First-principles data

compound & space group & case & theory & remark & result \\
\hline
In$_4$Al$_2$P$_3$Sb$_3$ & Cm & - & PET-OMat-S (machine-learned potential) & - & lowest Γ-point phonon frequency excluding acoustic modes (imaginary reported as negative) 31.42 cm⁻¹ \\
PrBiTe$_2$Cl$_2$ & P4mm & +1% uniaxial strain along [110] & PBE+D3(BJ) & doubtful: the gap is so narrow that the bands may be crossed or inverted & computed electronic band gap 0.03 eV \\
lutetium orthoaluminate (LuAlO$_3$) & R3c & - & SevenNet-0+D3(BJ) (machine-learned potential) & - & E$_f$ -3.46 eV/atom \\
copper manganese arsenide (MnCuAs) & Pmm2 & - & DFT-PBE & - & total magnetic moment per atom 1.16 μB/atom \\
sodium tetrachlorobismuthate (NaBiCl$_4$) & - & atomically thin sheet, +2% biaxial strain in its plane & HSE06@PBE & - & ionisation energy 8.13 eV \\
CoNiSi$_4$ & P4/mmm & - & LAK & - & volume 12.9 Å3/atom \\
Cs3NiF5 & P4/mbm & - & PBE+U & - & total magnetic moment per atom 0.22 μB/atom \\
Pb2HfTiO6 & P4/mmm & - & DFT-PBEsol & - & computed electronic band gap 1.64 eV \\